Computed values

At the r2SCAN+rVV10 level, Bi4As3 in #166 shows a width of the photon-energy range with hyperbolic dispersion of 0.00 eV and an absorptive part ε2 of the interband dielectric function averaged from 800 to 2500 nm of 90.
According to r2SCAN+rVV10, ScPSe3 in #148 has a width of the photon-energy range with hyperbolic dispersion of 0.19 eV and an absorptive part ε2 of the interband dielectric function averaged from 800 to 2500 nm of 14.
At the r2SCAN meta-GGA level, Mg2ZrRh3 in P-3m1 shows a width of the photon-energy range with hyperbolic dispersion of 0.00 eV and an absorptive part ε2 of the interband dielectric function averaged from 800 to 2500 nm of 41.
At the r2SCAN meta-GGA level, InSn5 in #65 shows a width of the photon-energy range with hyperbolic dispersion of 0.00 eV and an absorptive part ε2 of the interband dielectric function averaged from 800 to 2500 nm of 47.
According to r2SCAN meta-GGA, ScMg5Pd2 in #71 has a width of the photon-energy range with hyperbolic dispersion of 0.00 eV and an absorptive part ε2 of the interband dielectric function averaged from 800 to 2500 nm of 48.
According to r2SCAN meta-GGA, CaLaY2Ru in P4/mmm has a width of the photon-energy range with hyperbolic dispersion of 0.00 eV and an absorptive part ε2 of the interband dielectric function averaged from 800 to 2500 nm of 33.
According to r2SCAN meta-GGA, VFePd2 in #123 has a width of the photon-energy range with hyperbolic dispersion of 0.00 eV and an absorptive part ε2 of the interband dielectric function averaged from 800 to 2500 nm of 42.
According to r2SCAN+rVV10, PdPt4Te8 in #166 has a width of the photon-energy range with hyperbolic dispersion of 0.00 eV and an absorptive part ε2 of the interband dielectric function averaged from 800 to 2500 nm of 29.
According to r2SCAN meta-GGA, Ni5Cu2Zn5 in #12 has a width of the photon-energy range with hyperbolic dispersion of 0.00 eV and an absorptive part ε2 of the interband dielectric function averaged from 800 to 2500 nm of 40.
According to r2SCAN meta-GGA, PdZr6N4 in Cmcm has a width of the photon-energy range with hyperbolic dispersion of 0.00 eV and an absorptive part ε2 of the interband dielectric function averaged from 800 to 2500 nm of 44.
At the r2SCAN meta-GGA level, La2Ir3AgSn4 in P-4m2 shows a width of the photon-energy range with hyperbolic dispersion of 0.00 eV and an absorptive part ε2 of the interband dielectric function averaged from 800 to 2500 nm of 39.
According to r2SCAN meta-GGA, Hf5In3B in P63/mcm has a width of the photon-energy range with hyperbolic dispersion of 0.00 eV and an absorptive part ε2 of the interband dielectric function averaged from 800 to 2500 nm of 33.
According to r2SCAN+rVV10, Y5HgSe4 in #87 has a width of the photon-energy range with hyperbolic dispersion of 0.00 eV and an absorptive part ε2 of the interband dielectric function averaged from 800 to 2500 nm of 24.
At the r2SCAN meta-GGA level, CaLaPtCu in Amm2 shows a width of the photon-energy range with hyperbolic dispersion of 0.00 eV and an absorptive part ε2 of the interband dielectric function averaged from 800 to 2500 nm of 35.
According to r2SCAN meta-GGA, Mg8In2Sb in #12 has a width of the photon-energy range with hyperbolic dispersion of 0.00 eV and an absorptive part ε2 of the interband dielectric function averaged from 800 to 2500 nm of 65.
At the r2SCAN+rVV10 level, BaCaAu4Bi2 in #166 shows a width of the photon-energy range with hyperbolic dispersion of 0.00 eV and an absorptive part ε2 of the interband dielectric function averaged from 800 to 2500 nm of 38.
At the r2SCAN meta-GGA level, Mg14InBi in P-6m2 shows a width of the photon-energy range with hyperbolic dispersion of 0.00 eV and an absorptive part ε2 of the interband dielectric function averaged from 800 to 2500 nm of 80.
According to r2SCAN meta-GGA, Sc4CuS2 in #63 has a width of the photon-energy range with hyperbolic dispersion of 0.00 eV and an absorptive part ε2 of the interband dielectric function averaged from 800 to 2500 nm of 29.
According to r2SCAN meta-GGA, Mg8PtIn2 in #71 has a width of the photon-energy range with hyperbolic dispersion of 0.00 eV and an absorptive part ε2 of the interband dielectric function averaged from 800 to 2500 nm of 33.
According to r2SCAN meta-GGA, tetragonal mercury(II) oxide has a width of the photon-energy range with hyperbolic dispersion of 0.11 eV and an absorptive part ε2 of the interband dielectric function averaged from 800 to 2500 nm of 0.46.
At the r2SCAN meta-GGA level, Ti3Ni2Al3 in P-62m shows a width of the photon-energy range with hyperbolic dispersion of 0.00 eV and an absorptive part ε2 of the interband dielectric function averaged from 800 to 2500 nm of 46.
According to r2SCAN meta-GGA, AgAu5 in #8 has a width of the photon-energy range with hyperbolic dispersion of 0.00 eV and an absorptive part ε2 of the interband dielectric function averaged from 800 to 2500 nm of 10.
At the r2SCAN+rVV10 level, Ta3NbS8 in #166 shows a width of the photon-energy range with hyperbolic dispersion of 0.44 eV and an absorptive part ε2 of the interband dielectric function averaged from 800 to 2500 nm of 5.7.
According to r2SCAN meta-GGA, Nb12PdIn3 in #47 has a width of the photon-energy range with hyperbolic dispersion of 0.00 eV and an absorptive part ε2 of the interband dielectric function averaged from 800 to 2500 nm of 59.
According to r2SCAN meta-GGA, AgAu2Zn5 in I4/mmm has a width of the photon-energy range with hyperbolic dispersion of 0.00 eV and an absorptive part ε2 of the interband dielectric function averaged from 800 to 2500 nm of 36.
According to r2SCAN meta-GGA, Ag5SF4 in #87 has a width of the photon-energy range with hyperbolic dispersion of 0.34 eV and an absorptive part ε2 of the interband dielectric function averaged from 800 to 2500 nm of 3.5.
According to r2SCAN meta-GGA, YScNi2 in #38 has a width of the photon-energy range with hyperbolic dispersion of 0.00 eV and an absorptive part ε2 of the interband dielectric function averaged from 800 to 2500 nm of 35.
At the r2SCAN meta-GGA level, AuZn5 in #8 shows a width of the photon-energy range with hyperbolic dispersion of 0.00 eV and an absorptive part ε2 of the interband dielectric function averaged from 800 to 2500 nm of 39.
According to r2SCAN meta-GGA, LaNi4Ge2 in #166 has a width of the photon-energy range with hyperbolic dispersion of 0.00 eV and an absorptive part ε2 of the interband dielectric function averaged from 800 to 2500 nm of 32.
According to r2SCAN meta-GGA, PtZr6N4 in #63 has a width of the photon-energy range with hyperbolic dispersion of 0.00 eV and an absorptive part ε2 of the interband dielectric function averaged from 800 to 2500 nm of 43.
At the r2SCAN meta-GGA level, Sc4Pd2Pt3 in #12 shows a width of the photon-energy range with hyperbolic dispersion of 0.00 eV and an absorptive part ε2 of the interband dielectric function averaged from 800 to 2500 nm of 40.
At the r2SCAN meta-GGA level, Mg2Ni12P7 in #147 shows a width of the photon-energy range with hyperbolic dispersion of 0.00 eV and an absorptive part ε2 of the interband dielectric function averaged from 800 to 2500 nm of 37.